Simulation summary

formula & system & functional & remark & result \\
\hline
aqueous reaction between H$_2$O and the [BF(OH)$_3$]⁻ anion yielding HF and [B(OH)$_4$]⁻ & 1 M undissociated species in pure water, implicit solvent only & LC-ωPBE-D3(BJ)/SMD//B3LYP-D4 & ωB97M-V favors borates' fluorination far too much, to judge by measurements; the continuum hydrates HF too weakly & Gibbs energy of reaction at 25 °C 56.6 kJ/mol \\
amorphous SiO$_2$ with 4.1 OH groups per square nanometer & reaction O-H* + (O)2ZrCl2* → (O)3ZrCl* + HCl (later ligand exchange; following O-H* + ZrCl4 → O-ZrCl3* + HCl and then O-H* + O-ZrCl3* → (O)2ZrCl2* + HCl; the grafted Zr is bonded to two O and one OH of the surface), 1.45 nm² surface cell & RPBE//r2SCAN+rVV10 & r2SCAN+rVV10 missed its lab check on barriers; one patch of a glass that a learned potential made & activation barrier 0.87 eV; reverse barrier (from the adsorbed products) 0.19 eV; overall barrier (largest rise from any state to a later one, desorption included) 0.87 eV \\
gas-phase oxidative addition RhCp + CH4 → RhH(CH3)Cp & - & ωB97X-D3(BJ) & - & transition-state entropy at 298 K and 1 bar (relative to the separated reactants, triplet path, step 2 of 2) -119.7 J/(mol K); zero-point contribution to the transition-state enthalpy (relative to the separated reactants, triplet path, step 2 of 2) -6.3 kJ/mol \\
zinc-blende AlAs & oxygen incorporated on the arsenic sublattice (OAs), charge state -1, off-center O, free-carrier scattering neglected, defect concentration 1×10²⁰ cm⁻³ & HSE06 (partly with r2SCAN force constants) + T-matrix and Boltzmann transport & the same calculation in r2SCAN missed its lab check on dopants that give free carriers; the defect's scattering is probably a little low & lattice thermal conductivity at 200 K 39.2 W/(m K); lattice thermal conductivity at 400 K 24.8 W/(m K); lattice thermal conductivity at 600 K 18.9 W/(m K) \\